First-principles data

DFT (r2SCAN) predicts that monoclinic Rb₄Hg₂O in #12 has a density of states N(E) averaged over approximately E_F ± 0.2 eV of 0.349 states/eV per atom.
hybrid DFT (HSE06) gives a substitutional Ir impurity at the Ag site (Ir_Ag) in monoclinic Ag₂CO₃ in #11 (12.5% Ir substitution) (remark: doubtful: the moment doesn't fit the electron count, so bands are partly filled on this k-mesh) a computed max. energy gap near E_F of 0.833 eV, a computed HOMO-LUMO gap of 0.000 eV, a M_tot per cell of 1 μ_B and a largest local spin magnetic moment μ_spin of 0.906 μ_B. In experiments on undoped Ag2CO3 (monoclinic, P21/m), the band gap is 2.5 eV.
SOGGA predicts that the (100) surface of VRh2Ga in I4/mmm (3.9 Å film) has a total magnetic moment per atom of 0.24 μB/atom.
PBEsol+DMFT gives a (100) film of VZnGa₂ (thickness ≈ 9 Å) a largest long-lived d-shell local moment in the paramagnetic state of 2.402 μ_B and a largest unscreened (instantaneous) d-shell local moment of 2.945 μ_B.
DFT (r2SCAN) predicts that a neutral Ti vacancy defect (Vac_Ti) in tetragonal MgTiPt₆ in #123 (simulation box of 32 atoms) has an average outward displacement of the defect's nearest neighbors of -0.011 Å and a greatest distance moved by any host atom of 0.013 Å.
DFT (PBEsol) predicts that Ti substituting for V in rutile VO2 in P42/mnm (1 in 8) has a density of states N(E) averaged over approximately E_F ± 0.4 eV of 0.499 states/eV per atom, a DOS spin polarization near E_F of 71.85 %, a M_tot per cell of 6.982 μ_B and a largest local spin magnetic moment μ_spin of 0.917 μ_B.
DFT (PBEsol) gives a substitutional As impurity at the Ge site (As_Ge) in cubic HfGe in #225 (1-in-16 replacement) a substitution energy of -0.82 eV.
DFT (r2SCAN) gives a substitutional In impurity at the Sn site (In_Sn) (site 2 of 3) in triclinic SnGe in #2 (1-in-12 replacement) a cell length a of 4.329 Å, a cell parameter along the b axis of 7.524 Å, a c lattice constant of 11.38 Å, a mean distance between the dopant and its 4 nearest neighbours of 2.703 Å and a change in cell volume per atom of -0.087 %.
DFT (r2SCAN) predicts that triclinic In₃Zn₂Ga₁₀P₁₅ in #1 (dopants on nearby sites) has a cell length a of 8.706 Å, a cell parameter along the b axis of 8.792 Å, a c lattice constant of 10.34 Å and a minimum Zn–Zn separation of 3.825 Å.
DFT (LDA) gives rhombohedral Hf₆InN in #148 a density of states N(E) averaged over approximately E_F ± 0.2 eV of 0.838 states/eV per atom.
SevenNet-l3i5 (machine-learned potential) gives tetragonal Fe₂Al(110) surface in #139 (thickness t = 10.1 Å) a surface energy γ of 1.69 J m-2.
hybrid DFT (HSE06) predicts that the (100) surface of MgAg2TiS4 in I-4 (8.5 Å film) has a computed band gap of 2.21 eV.
hybrid DFT (HSE06) gives trigonal Fe₃Co₅Pd₂ in #156 an E_f of -0.10 eV/atom.
SCAN+rVV10 gives orthorhombic NaIO₃(100) surface in #62 (thickness t = 9.6 Å) a VBM depth below vacuum of 7.23 eV.
DFT (PBEsol) gives ScAuAg in I4mm an elastic constant C13 of 86.31 GPa, an elastic constant C33 of 217.5 GPa, an elastic constant C44 of 59.65 GPa and a VRH Poisson's ratio of 0.325.
r2SCAN+D3(BJ) predicts that neutral interstitial H (Hᵢ) in monoclinic InAl₃P₄ in #6 (32-atom cell, chemical potentials of the pure elements) has an E_f of 1.81 eV.